DFT results

Q: What does RPBE//rev-vdW-DF2 give for the reaction Rh(acac)(CO)2* → Rh(acac)(CO)* + CO* on Rh(111) precovered with 10.2 H per nm² (1.57 nm² cell, acac: acetylacetonate)?
A: The barrier height from the adsorbed reactant to the transition state is 0.29 eV, the transition-state energy relative to the gas-phase reactant is -0.11 eV and the coverage-induced shift of the transition-state energy from its clean-surface value, both relative to the gas phase is 0.32 eV.